First-principles data

Within HSE06 hybrid DFT, a peroxide-type STH defect (q = +2) in a-InGaZnO4 (3 K/ps quench) (on atoms up to a few Å from an O site at the VB top, whose original bonds measured 1.82 Å to Ga and 1.98, 2.02 and 2.11 Å to Zn) (remark: a learned potential made the glass; not checked against measurements, and a related check on crystals missed; one site in one model) is found to have an Ec − ε(0/2+) of 1.65 eV and an ε(0/2+) − Ev of 0.93 eV.